| Formula | Symmetry | System | Method | Remark | Result |
|---|---|---|---|---|---|
| Ce2NiRh3 | R-3m | - | DFT-r2SCAN | - | ρ 10.41 g/cm^3; energy relative to competing phases 3 meV per atom; cohesive energy of the solid 5.50 eV/atom; Fermi-level density of states 1.40 per eV per atom |
| black dioptase (CuSiO3) | R-3, No. 148 | - | r²SCAN+U+rVV10 | - | B_0 89 GPa |
| SmZn | Pm-3m | - | DFT-r2SCAN | - | B_0 58 GPa |
| intermetallic SmFe2Al(001) surface | Pmma, No. 51 | - | DFT-r2SCAN | on (001), next to Al and Sm | energy barrier for dissociating gaseous N2 on the surface (r²SCAN) 0.26 eV |
| yttrium tungsten oxide (Y6WO12) | R-3, No. 148 | - | DFT-r2SCAN | - | net spin moment 0.00 μ_B/atom |
| cesium strontium telluride (Cs2SrTe2) | P21/c, No. 14 | no spin | DFT-r2SCAN | - | cell volume per atom 53.3 Å3/atom |
| CdCu2GeSeS3 | Cm, No. 8 | point defect C_i | r²SCAN, against HSE06's band edges | - | donor energy level below the bottom of the conduction band 0.79 eV; trap depth of the deepest defect level, relative to the nearest band edge 0.62 eV |
| Tl9SbTe6 | I4, No. 79 | - | r²SCAN+rVV10 | - | cell volume per atom 32.4 Å3/atom |
| yttrium niobium sulfide (YNb4S8) | P63/mmc, No. 194 | - | DFT-r2SCAN | - | ρ 4.43 g/cm^3; cohesive energy of the solid 5.67 eV/atom; Fermi-level density of states 0.306 per eV per atom |
| intermetallic Dy2RuCd2 | I4/mmm, No. 139 | - | DFT-r2SCAN | - | cell volume per atom 22.4 Å3/atom |
| MnTi5Nb18O36 | P3 | - | r²SCAN+U | the magnetic order is undecided | net spin moment 0.05 μ_B/atom |
| magnesium zinc oxide (Mg2ZnO3) | Cmc21, No. 36 | - | DFT-r2SCAN | - | formation energy from the elements -2.47 eV/atom |
| Ba2LaAg5S6 | C2/m | (001) surface | r²SCAN+rVV10 | may be polar | surface energy γ 0.80 J/m^2 |
| lanthanum vanadium germanide (LaVGe3) | P63/mmc, No. 194 | compare: elements | DFT-PBEsol | - | DFT energy gap at the PBEsol level 0.00 eV |
| NaMo6Se8 | R-3 | - | DFT-r2SCAN | - | B_0 43 GPa |
| cesium praseodymium oxide (CsPrO2) | P63/mmc, No. 194 | - | DFT-r2SCAN | - | cell volume per atom 20.6 Å3/atom |
| Sc6SiS4 | Cmcm | (130) surface | r²SCAN+rVV10 | - | work function 3.25 eV |
| LiGe3SbTe5 | R3m | - | DFT-HSE06 | - | calculated min. direct gap 1.07 eV |
| Zr4CN3 | C2/m | - | DFT-r2SCAN | - | calculated band gap 0.00 eV |
| Ca2MgPt3 | R-3m | - | DFT-r2SCAN | - | net spin moment 0.00 μ_B/atom |
| zirconium titanium nitride (ZrTi3N) | Pm-3m, No. 221 | (100) surface plane | DFT-r2SCAN | - | ΔE_F* (r2SCAN) -2.638 eV |
| intermetallic KAu | Pm-3m, No. 221 | - | DFT-r2SCAN | - | B_0 19 GPa |
| Li32RuTa31O64 | Amm2 | - | DFT-r2SCAN | the magnetic order is undecided | net spin moment 0.02 μ_B/atom |
| hafnium silicide (Hf2Si) | I4/mcm, No. 140 | (101) surface plane | DFT-r2SCAN | - | work function 3.41 eV |